Calculated properties

Cs<sub>2</sub>MgCdBi<sub>2</sub> [No. 115] by HSE => calculated band gap 0.43 eV
Ba5Fe3F19 [I4/m] by HSE => calculated band gap 4.71 eV
InAs3O9 [Cc] by HSE => calculated band gap 4.54 eV
MgCoCr<sub>4</sub>O<sub>8</sub> [No. 119] by HSE => calculated band gap 4.40 eV
Ba2Cu3Al5 [Ibam] by r²SCAN => calculated band gap 0.00 eV
PbCd<sub>3</sub>(CO<sub>3</sub>)<sub>4</sub> [No. 155] by HSE => calculated band gap 5.25 eV
K<sub>5</sub>Se<sub>3</sub> [No. 87] by HSE => calculated band gap 1.59 eV
Sr<sub>5</sub>Ga<sub>2</sub> [No. 72] by r²SCAN => calculated band gap 0.00 eV
Sr2YNi2GaO7 [Ima2] by HSE => calculated band gap 2.61 eV
CaZr<sub>2</sub>F<sub>11</sub> [No. 72] by r²SCAN => calculated band gap 0.00 eV
RbCuPdF5 [Pnma] by HSE => calculated band gap 3.05 eV
C15H17AgN2O2S [P-1] by HSE => calculated band gap 4.00 eV
BaPd<sub>2</sub>Bi<sub>2</sub> [No. 11] by r2SCAN+rVV10 => calculated band gap 0.00 eV
FeScO3 [P63/mmc] by HSE => calculated band gap 3.04 eV
Ag2ZnSiS4 [Pmn21] by GW (G0W0@r2SCAN) => calculated band gap 2.74 eV [experiment: Ag2ZnSiS4 (Pc): optical gap = 3.28 eV]
K<sub>3</sub>Sc<sub>2</sub>CrSe<sub>6</sub> [No. 12] by HSE => calculated band gap 2.00 eV